First-principles data

* CuYP$_{2}$S$_{6}$ (monolayer, CuInP$_{2}$S$_{6}$-type), zero polar displacement, clamped to the polar-phase cell: r2SCAN+rVV10 (remark: not checked against measurements) total energy referenced to the polar configuration 179.18 meV per 10-atom cell
* CuScP$_{2}$Se$_{6}$ (monolayer, CuInP$_{2}$S$_{6}$-type), zero polar displacement, clamped to the polar-phase cell: DFT-r2SCAN (remark: not checked against measurements) total energy referenced to the polar configuration 115.72 meV per 10-atom cell
* CuSbP$_{2}$S$_{6}$ (monolayer, CuInP$_{2}$S$_{6}$-type), zero polar displacement, clamped to the polar-phase cell: r2SCAN+rVV10 (remark: not checked against measurements) total energy referenced to the polar configuration 248.19 meV per 10-atom cell
* CuLaP$_{2}$Se$_{6}$ (monolayer, CuInP$_{2}$S$_{6}$-type), in a form with the mobile ion in the middle plane, moved towards the other metal, on the polar form's lattice: r2SCAN+rVV10 (remark: not checked against measurements) total energy referenced to the polar configuration 112.20 meV per 10-atom cell